| compound | space group | case | method | surface energy [J/m²] |
|---|---|---|---|---|
| La$_{3}$TlO(221) | Pm$\bar{3}$m, #221 | - | r²SCAN+rVV10 | 1.20 |
| Sr$_{2}$AgO$_{2}$Br(10$\bar{1}$7) | R$\bar{3}$m, #166 | - | r²SCAN+rVV10 | 0.69 |
| LiSn$_{3}$(001) | I4/mmm, #139 | - | r²SCAN+rVV10 | 0.54 |
| Ba2AgO2Cl | R-3m | (10-11) surface | r2SCAN meta-GGA | 0.58 |
| Zn3Al | I4/mmm | (112) surface | r²SCAN+rVV10 | 0.79 |
| Zn$_{16}$AsS$_{15}$(110) | I$\bar{4}$3m, #217 | another cut | r2SCAN meta-GGA | 0.54 |
| L21 Cu$_{2}$HfAl(331) | - | - | r²SCAN+rVV10 | 2.26 |
| TiSi$_{31}$(211) | I$\bar{4}$3m, #217 | - | r2SCAN meta-GGA | 1.45 |
| AlB2-type TaB$_{2}$(10$\bar{1}$1) | - | - | DFT-LDA | 2.02 |